First-principles data

When LaNi2Ge2 (#139) is calculated with DFT-PBEsol, the V/N is 17 A^3/atom.